DFT results

With LAK on r2SCAN geometries, we obtain for an O atom (bonded to 4 Zn at 1.92 to 2.03 Å) in amorphous In-Zn-O with In:Zn = 1:2 (defect-free, quenched sample 1) (remark: such values missed their lab check; a learned potential made the glass) a ¹⁷O NMR quadrupolar coupling parameter C_Q of -1.08 MHz.

Calculations on P segregated at the Σ5 (310)[001] symmetric tilt grain boundary in fcc Cu (substituting on the most open Cu site, one solute atom per 0.81 nm²) with DFT (r2SCAN) (remark: this method missed its lab check) yield an E_seg relative to a substitutional site in bulk Cu (negative if bound) of 0.04 eV.

Calculations on wurtzite GaN doped with 50% Sc on the cation sites ((0001) film at +2% biaxial strain, one quasi-random Ga24Sc24N48 cell, lowest unconstrained path found for polarization reversal in 48 formula units) with DFT-PBEsol (remark: not checked against measurements) yield a polarization switching barrier of 38.9 meV per formula unit.

Calculations on the reaction SiMe3(NMe2) → SiMe3* + NMe2* (dissociative adsorption) on Si(100)-p(2×2) with tilted dimers and no adsorbates (1.18 nm² cell) with r2SCAN+rVV10 (remark: not checked against measurements) yield an adsorption energy of the reactant before it reacts (negative values mean binding) of -1.70 eV and a reaction energy relative to the separated reactants of -2.53 eV.

With r2SCAN+rVV10, we obtain for a Hf atom (bonded to 4 I, and to 2 O of the surface) of intact adsorbed HfI4 on amorphous HfO2 with a surface OH density of 6.7 nm⁻² (coverage 0.84 per nm²) (remark: one small patch, and a learned potential made the glass) a shortest Hf–I bond length of 2.75 Å, a maximum Hf–I bond length of 2.90 Å, a shortest Hf–O_surf bond distance of 2.12 Å, a d_max(Hf–O) to the surface of 2.13 Å and a z coordinate relative to the highest non-hydrogen atom of the slab without adsorbate of 0.5 Å.

With r2SCAN ΔSCF on HSE06 geometries, we obtain for a Si atom (bonded to 3 O at 1.63 to 1.65 Å and 1 Si at 2.41 Å; 1.4 Å from the defect's centre; 1.4 Å into the amorphous SiO2 from the SiO2/HfO2 interface nearest the channel's upper face) at an O vacancy (charge 0; 2.7 Å into the amorphous SiO2 from the SiO2/HfO2 interface nearest the channel's upper face) in a stack of HfO2/SiO2 on Si(001) (remark: atoms' shifts narrowly missed their lab check; one small model of the interface; the frozen core made Si's shifts 12% too large in test molecules) a Si 2p chemical shift relative to the same atom in the absence of the defect of -0.72 eV.

With r2SCAN-D4//ωB97X-D3(BJ), we obtain for the gas-phase proton-transfer reaction TiCl4 + HI → TiCl3I + HCl (remark: the same calculation in ωB97M-V missed its lab check on transition metals' reaction enthalpies) a molar reaction enthalpy Δ_rH at T = 298 K of 10.8 kJ/mol.

With optB88-vdW//rev-vdW-DF2, we obtain for CH2OH* → CH2* + OH* on Rh(111) (remark: the same calculation in rev-vdW-DF2 missed its lab check) a forward barrier E_a,fwd, referenced to the adsorbed reactant of 0.92 eV.

With DFT (r2SCAN), we obtain for interstitial H (charge 0; as H on metal; nearest metals Zn at 1.8 Å, In at 2.2 Å, In at 3.0 Å, Zn at 3.1 Å and Zn at 3.3 Å) in low-density a-InGaZnO4 (ρ = 5.53 g/cm³) (remark: not checked against measurements; a learned potential made the glass; the structure isn't a minimum in HSE06; this form is never the stable one in HSE06) a square root of the second central moment of the full EPR spectrum due to In, Ga and H hyperfine interactions of 25.2 mT, a standard deviation of the complete electron paramagnetic resonance line shape from hyperfine coupling to all indium, gallium and hydrogen nuclei but the single largest contributor of 18.8 mT and a spin-density participation ratio normalised to a cell of about 170 atoms of 0.028.

With DFT (r2SCAN), we obtain for an O atom (bonded to 2 Ga and 1 Zn; 2.88 Å from the defect) at an O vacancy holding one H (charge +1; as H on metal; the missing O was bonded to 1 In, 1 Ga and 1 Zn; nearest metals Ga at 1.7 Å, Zn at 1.9 Å, In at 2.9 Å, Zn at 3.5 Å and Ga at 3.5 Å) in amorphous In-Ga-Zn oxide (In:Ga:Zn = 1:2:1) (remark: not checked against measurements; a learned potential made the glass; includes a lasting rearrangement of the glass; without the cell's charged background, about 0.2 eV higher per unit of positive charge; with the core hole its sign may differ) an O 1s BE shift (initial state only) vs. mean O BE of the defect-free film of 0.01 eV and an initial-state O 1s core-level binding energy shift relative to the same atom in the defect-free structure of -0.07 eV.

With r2SCAN ΔSCF on r2SCAN+rVV10 geometries, we obtain for a C atom (in C12H15HfO; bonded to 3 C and Hf; one of 2 alike) of the adsorbed product of the step O-Hf(MeCp)2(OMe)* + H2O → O-Hf(MeCp)2(OH)* + MeOH (earlier: Hf(MeCp)2Me(OMe) binds at O-H and loses Me as CH4) on OH-terminated α-cristobalite SiO2(101) bearing 4.9 single Si–OH groups per square nanometer (coverage 0.61 per nm²) (remark: its lab check passed, but had no case like this; the product may have lower forms) a C 1s BE (vs. E_vac of the adsorbate-free surface, one-point calibration to experiment) of 290.50 eV.

With ωB97X-D3(BJ), we obtain for the first-order saddle point on the gas-phase ligand-exchange pathway from AlH(CH3)2 + SiH2Cl2 to AlH(CH3)Cl + SiH2ClCH3 (singlet path) a modulus of the imaginary frequency ω‡ of 173 cm⁻¹, a r(Al–Si) for the extra bond linking the two reactants of 2.81 Å, a Mayer bond index of the additional Al–Si bond joining the two reactants of 0.16 and an overall charge on the first reactant's atoms by Hirshfeld (stockholder) partitioning of 0.08 e.